Computed values

In3ScO4Cl2Br2 in Fmm2 was studied in HSE06+D3(BJ), where its effective mass of electrons equals 0.36 m_0.
GaInMg4Sb2N8 in Pm was studied in GGA-PBEsol, where its effective mass of electrons equals 0.15 m_0.